With PBEsol, we obtain for SnLaMg(100) (I4/mmm) (d_slab = 4.5 Å) a work function Φ of 3.1 eV.
With HSE06, we obtain for NiMo2W3(010) (Amm2) (d_slab = 4.8 Å) a work function Φ of 4.2 eV.
Calculations on Ga2Nb2Ti(101) (P4/mbm) (d_slab = 12.4 Å) with r²SCAN+SOC yield a work function Φ of 3.9 eV.
Calculations on a (010)-oriented film of FeReP (about 8 Å thick, with ruthenium in place of the outermost iron) with PBEsol yield a work function Φ of 5.0 eV.
With PBEsol, we obtain for hexagonal SnNi3(0001) (d_slab = 4.2 Å) a work function Φ of 4.8 eV.
Calculations on PdLaSb2(100) (P4/nmm) (d_slab = 4.5 Å) with HSE06 yield a work function Φ of 4.1 eV.
With HISS, we obtain for a (100) film of Y2GaSi2 (about 8 Å thick (on the ordered crystal's own axes), with Lu for the outermost Y) a work function Φ of 4.0 eV.
With r²SCAN+rVV10, we obtain for ZnNiRhTa(100) (I-4m2) (d_slab = 7.7 Å) a work function Φ of 4.7 eV.
Calculations on the (100) surface of CaPt2GaSi (P4/nmm) (6.2 Å film) with PBEsol yield a work function Φ of 4.0 eV.
With r2SCAN, we obtain for AlRu2Ce2(010) (Cmce) (d_slab = 9.9 Å) a work function Φ of 2.4 eV.
Calculations on the (001) surface of MoAl2 (Cmcm) (9.2 Å film) with LDA yield a work function Φ of 4.5 eV.
With PBEsol, we obtain for Zn2AuY3(110) (P4/mmm) (d_slab = 5.0 Å) a work function Φ of 3.4 eV.
Calculations on CuY2Ca(110) (P4/mmm) (d_slab = 7.4 Å) with r2SCAN yield a work function Φ of 3.0 eV.
With r2SCAN, we obtain for Co3Fe4(0001) (R-3m) (d_slab = 5.7 Å) (remark: doubtful) a work function Φ of 4.1 eV.
Calculations on CuZrGe(001) (P4/nmm) (d_slab = 13.3 Å) with HSE06 yield a work function Φ of 3.0 eV.
Calculations on CaSr6Ba2(100) (C2/m) (d_slab = 6.2 Å) with PBEsol yield a work function Φ of 2.5 eV.
Calculations on the (010) surface of Ca3Cu2O5 (Immm) (7.6 Å film) with optPBE-vdW yield a work function Φ of 4.3 eV.
With HSE06, we obtain for a (110)-oriented film of InZnPt (about 11 Å thick, with gallium in place of the outermost indium) (remark: doubtful: the k-mesh, or the interpolation on it, may be too coarse) a work function Φ of 4.3 eV.
Calculations on RuLaGe3(100) (I4mm) (d_slab = 8.8 Å) with HSE06 yield a work function Φ of 4.1 eV.
Calculations on the (100) surface of V2AuS4 (Imm2) (4.7 Å film) with HSE06 yield a work function Φ of 4.9 eV.
Calculations on Al4Ni2CoIr(100) (I4mm) (d_slab = 8.0 Å) with r2SCAN yield a work function Φ of 5.0 eV.
Calculations on a (001) film of CeSbTe (about 9 Å thick) with PBEsol+SOC yield a work function Φ of 4.5 eV.
Calculations on PdCa3Ba(10-10) (P6_3/mmc) (d_slab = 14.1 Å) with r2SCAN yield a work function Φ of 2.5 eV.
With HSE06, we obtain for PdRu4Ti5(101) (P4/mmm) (d_slab = 9.0 Å) a work function Φ of 3.8 eV.
With PBEsol, we obtain for a (010) film of La2AgSi (about 9 Å thick (on the ordered crystal's own axes), with Li for the outermost Ag) a work function Φ of 2.9 eV.
Calculations on a (010)-oriented film of NbHf3VC5 (approximately 9 Å thick, indexed in the ordered unit cell, with Ta on the outermost Nb sites) with r2SCAN yield a work function Φ of 3.7 eV.
Calculations on NbCoGe2(100) (P4/nmm) (d_slab = 9.2 Å) with r2SCAN yield a work function Φ of 4.5 eV.
Calculations on a (110)-oriented film of CuTiHf (about 11 Å thick, with palladium in place of the outermost copper) with HSE06 (remark: doubtful) yield a work function Φ of 4.1 eV.
With LDA, we obtain for Ga3Y(111) (Pm-3m) (d_slab = 9.7 Å) a work function Φ of 3.9 eV.
With r²SCAN+SOC, we obtain for a neutral Se vacancy (site 3 of 4) in a sheet of Ta3WSe8 (36-atom cell) (remark: doubtful: a label or description may not fit the structure that was computed) a work function Φ of 5.5 eV.
Calculations on ordered Si0.5Sn0.5(001) (Fmmm) (H-terminated 16.4 Å slab) with r²SCAN+SOC yield a work function Φ of 4.0 eV.
With PBEsol, we obtain for the (100) surface of Ca2Pt2In (C2/c) (19.3 Å film) a work function Φ of 3.3 eV.